Formula	Space group	System	Method	Real part of the refractive index at 589 nm (provided the direct gap exceeds the photon energy)	Refractive-index anisotropy Δn at 589 nm (when below the direct energy gap)
Sr2TeF2	P-3m1	gap: HSE06, wavelength: 589, thickness: 500	r²SCAN with independent particles and HSE06's gap, at 589 nm	2.02	0.058
LiRb2SbCl6	Fm-3m	gap: G0W0, wavelength: 589, thickness: 500	r²SCAN with independent particles and G0W0's gap, at 589 nm	1.81	0.000
Mg3FeO4	C2/m	gap: HSE06, wavelength: 589, thickness: 500	r²SCAN+U with independent particles and HSE06's gap, at 589 nm	1.85	0.017